With PBEsol, we obtain for Y2Sc3In2N7 (R3m) (+0.5% biaxial strain in the (0001) plane) a lattice strain Δd/d0 of the (0001) planes of -0.275 %.

Calculations on MoN4TaW2 (P3m1, No. 156) (-1.2% biaxial strain parallel to (0001)) with PBEsol yield a volume per atom of 11.7 Å3/atom.

With HSE06@PBE, we obtain for β-trigermanium tetranitride (P63/m, No. 176) a calculated electronic band gap of 3.63 eV.

With LDA, we obtain for LiNiOS (P3m1) an electronic density of states near the Fermi level (within about 0.2 eV) of 0.523 states/eV per atom and a mean carrier speed at the Fermi energy of 3.121 10⁵ m/s.